Computed values

polar o-phase (Pca21) ZrO$_2$ (001) film with 2 layers of metal ions and vacuum on both sides, polar axis along c, 2 H$_2$O adsorbed on each surface per 27 Å² cell by HSE06 on r2SCAN+rVV10 geometries (remark: not checked against measurements; it may have no barrier to the lower form; sensitive to the arrangement of H; only metastable; the k-mesh can miss a band edge) -> ionisation energy of the positively polarised face 6.29 eV, IE of the P⁻ face 6.61 eV, P+ surface electron affinity 0.73 eV, electron affinity χ of the negatively poled surface 1.05 eV, calculated bandgap energy (counting any surface states) 5.56 eV
polar o-phase (Pca21) Hf$_{0.5}$Zr$_{0.5}$O$_2$ (001) film with 6 layers of metal ions and vacuum on both sides, polar along c, Hf and Zr alternating plane by plane, 1×2 supercell, 2 OH⁻ added to the positive end and 2 H⁺ added to the negative end of the polarization, 1 Ba replacing Hf and 1 missing O per 53 Å² cell, dopants placed in the outermost cation layer at the positive end by r2SCAN+rVV10 (remark: not checked against measurements; includes a lasting rearrangement of the host; sensitive to the arrangement of H; the k-mesh can miss a band edge) -> ionisation energy of the positively polarised face 6.76 eV, IE of the P⁻ face 5.56 eV, P+ surface electron affinity 2.88 eV, electron affinity χ of the negatively poled surface 1.68 eV, calculated bandgap energy (counting any surface states) 3.88 eV
a free-standing (111) film of 6 cation layers cut from polar orthorhombic (Pca21) Hf0.5Zr0.5O2, polar axis c, Hf and Zr in alternate planes, 1×2 cell, with 2 × (OH⁻ added on the positive face and H⁺ added on the negative face), doped with 2 Y for Hf and 1 O vacancy per 91 Å² cell, dopants in the middle layers by r2SCAN+rVV10 (remark: not checked against measurements; sensitive to the arrangement of H; the k-mesh can miss a band edge) -> ionisation energy of the positively polarised face 6.55 eV, IE of the P⁻ face 5.84 eV, P+ surface electron affinity 3.01 eV, electron affinity χ of the negatively poled surface 2.30 eV, calculated bandgap energy (counting any surface states) 3.54 eV
a free-standing (001) film of 6 cation layers cut from polar orthorhombic (Pca21) Hf0.5Zr0.5O2, polar axis c, Hf and Zr in alternate planes, 1×2 cell, with 2 × (OH⁻ added on the positive face and H⁺ added on the negative face), doped with 1 N for O and 1 F for O per 53 Å² cell, dopants in the middle layers by r2SCAN+rVV10 (remark: not checked against measurements; sensitive to the arrangement of H; the k-mesh can miss a band edge) -> ionisation energy of the positively polarised face 6.22 eV, IE of the P⁻ face 5.51 eV, P+ surface electron affinity 2.66 eV, electron affinity χ of the negatively poled surface 1.95 eV, calculated bandgap energy (counting any surface states) 3.56 eV
M-phase (P21/c) ZrO$_2$ (001) film with 6 layers of metal ions and vacuum on both sides, 2x1 cell, bare film, Ti-doped at 1 Zr sites, cell area 54 Å², dopants in the 2nd cation layer by one-shot HSE06 on r2SCAN+rVV10 orbitals and geometries (remark: not checked against measurements; the k-mesh can miss a band edge) -> ionisation energy I for the face near the dopant sites 8.87 eV, IP (far surface) 8.84 eV, E$_{vac}$ − E$_{CBM}$ at the surface near the dopants 3.66 eV, electron affinity of the far surface 3.63 eV, calculated bandgap energy (counting any surface states) 5.21 eV
polar o-phase (Pca21) Hf$_{0.5}$Zr$_{0.5}$O$_2$ (111) film with 6 layers of metal ions and vacuum on both sides, polar along c, Hf and Zr alternating plane by plane, 1×2 supercell, 2 OH⁻ added to the positive end and 2 H⁺ added to the negative end of the polarization, 2 La replacing Hf and 1 missing O per 91 Å² cell, dopants placed in the outermost cation layer at the positive end by r2SCAN+rVV10 (remark: not checked against measurements; includes a lasting rearrangement of the host; sensitive to the arrangement of H; the k-mesh can miss a band edge) -> ionisation energy of the positively polarised face 6.48 eV, IE of the P⁻ face 6.28 eV, P+ surface electron affinity 2.09 eV, electron affinity χ of the negatively poled surface 1.88 eV, calculated bandgap energy (counting any surface states) 4.40 eV
polar o-phase (Pca21) Hf$_{0.5}$Zr$_{0.5}$O$_2$ (100) film with 6 layers of metal ions and vacuum on both sides, P ∥ c, alternating Hf/Zr planes, 1×2 supercell, unpassivated, 2 Sm_Hf + 1 V_O per 51 Å² cell, dopants in the subsurface cation layer of the face with the lower pre-doping vacuum level by r2SCAN+rVV10 (remark: not checked against measurements; the k-mesh can miss a band edge; 4f levels left out) -> IE on the side of the slab with the higher vacuum level before doping 7.59 eV, ionization energy of the face with the lower pre-doping vacuum level 6.86 eV, EA of the face with the higher vacuum level before doping 3.97 eV, EA, face with the lower undoped vacuum level 3.24 eV, calculated bandgap energy (counting any surface states) 3.62 eV
unsupported (0001) nanosheet of 7 cation layers taken from the wurtzite polymorph of GaN (P6_3mc), 2×2 cell of 35 Å², terminated by 3 OH⁻ (positive face) and 3 H⁺ (negative face), with 1 Ga replaced by In in the middle layers by r2SCAN+rVV10 (remark: not checked against measurements; sensitive to the arrangement of H; the k-mesh can miss a band edge) -> ionisation energy of the positively polarised face 5.07 eV, IE of the P⁻ face 4.23 eV, P+ surface electron affinity 2.95 eV, electron affinity χ of the negatively poled surface 2.10 eV, calculated bandgap energy (counting any surface states) 2.12 eV
polar o-phase (Pca21) HfO$_2$ (010) film with 6 layers of metal ions and vacuum on both sides, polar axis c, 2×1 cell, bare, doped with 2 Al for Hf and 1 O vacancy per 53 Å² cell, dopants in the second cation layer at the face with the higher vacuum level before doping by r2SCAN+rVV10 (remark: not checked against measurements; the k-mesh can miss a band edge) -> IE on the side of the slab with the higher vacuum level before doping 7.75 eV, ionization energy of the face with the lower pre-doping vacuum level 8.11 eV, EA of the face with the higher vacuum level before doping 3.45 eV, EA, face with the lower undoped vacuum level 3.81 eV, calculated bandgap energy (counting any surface states) 4.31 eV
M-phase (P21/c) Hf$_{0.5}$Zr$_{0.5}$O$_2$ (001) film with 6 layers of metal ions and vacuum on both sides, Hf and Zr in alternate planes, 2×1 cell, bare, doped with 1 Ta for Hf and 1 N for O per 53 Å² cell, dopants in the second cation layer at the face with the lower vacuum level before doping by one-shot HSE06 on r2SCAN+rVV10 orbitals and geometries (remark: not checked against measurements; the k-mesh can miss a band edge) -> IE on the side of the slab with the higher vacuum level before doping 8.74 eV, ionization energy of the face with the lower pre-doping vacuum level 8.05 eV, EA of the face with the higher vacuum level before doping 3.50 eV, EA, face with the lower undoped vacuum level 2.81 eV, calculated bandgap energy (counting any surface states) 5.24 eV
freestanding (100)-oriented rutile GeO$_2$ (P42/mnm) film 6 cation layers thick, cell: 2×2, cell area: 51 Å², H$_2$O uptake: 3 per face per cell by r2SCAN+rVV10 (remark: not checked against measurements; sensitive to the arrangement of H; the k-mesh can miss a band edge) -> average ionization potential of the two surfaces 6.90 eV, E$_{vac}$ − E$_{CBM}$ averaged over both faces 4.05 eV, calculated bandgap energy (counting any surface states) 2.85 eV
slab model of the antipolar orthorhombic Pbca ZrO$_2$ (001) surface (free-standing, 6 cation layers), 1 Sr on Zr sites and 1 O vacancy per 53 Å² cell, dopants in the innermost layers, clean surfaces, indices of the 10.1 × 5.3 × 5.1 Å bulk cell by r2SCAN+rVV10 (remark: not checked against measurements; the doped film is only metastable; the k-mesh can miss a band edge) -> higher of the two faces' vacuum levels minus the valence band edge energy 7.28 eV, ionization potential (IP) at the face with the lower vacuum level 6.99 eV, χ (face with higher E$_{vac}$) 3.43 eV, electron affinity (EA) on the lower-vacuum-level side 3.14 eV, calculated bandgap energy (counting any surface states) 3.85 eV
free-standing brookite TiO$_2$(010) slab with 6 cation layers, planes indexed using lattice constants 9.2, 5.4, 5.1 Å, after adsorption of 5 H$_2$O on each face of the 47 Å² cell by one-shot HSE06 on r2SCAN+rVV10 orbitals and geometries (remark: this method missed its lab check; some molecules are loosely bound and turn easily; sensitive to the arrangement of H; the k-mesh can miss a band edge) -> IE from the bulk valence band edge (two-face mean) 7.79 eV
free-standing (101)-oriented anatase TiO$_2$ film (I41/amd, 6 cation layers thick), 2 Gd_Ti and 1 V_O in a bare 2×1 cell of 39 Å², dopants in the first subsurface cation layer by r2SCAN+rVV10 (remark: not checked against measurements; the k-mesh can miss a band edge; 4f levels left out) -> ionisation energy I for the face near the dopant sites 7.20 eV, IP (far surface) 7.70 eV, E$_{vac}$ − E$_{CBM}$ at the surface near the dopants 4.45 eV, electron affinity of the far surface 4.95 eV, calculated bandgap energy (counting any surface states) 2.75 eV
a free-standing (0001) film of 4 cation layers cut from hexagonal (P-3m1) La2O3, indexed on a 3.9 × 3.9 × 6.1 Å cell, at -2% biaxial strain, bare by HSE06 on r2SCAN+rVV10 geometries (remark: this method missed its lab check; the k-mesh can miss a band edge) -> IE from the bulk valence band edge (two-face mean) 6.60 eV